Simulation summary

MgCaH$_{4}$ [P2$_{1}$/m, No. 11], neutral H vacancy (site 3 of 4), 24-atom supercell | PBE | net magnetic moment of the simulation cell (spin only) 1 Bohr magnetons | highest spin magnetic moment among all atomic sites 0.056 Bohr magnetons
schiavinatoite (BNbO$_{4}$), neutral B vacancy, 36-atom supercell | PBEsol (remark: doubtful: the moment doesn't fit the electron count, so bands are partly filled on this k-mesh) | net magnetic moment of the simulation cell (spin only) 2.778 Bohr magnetons | highest spin magnetic moment among all atomic sites 0.461 Bohr magnetons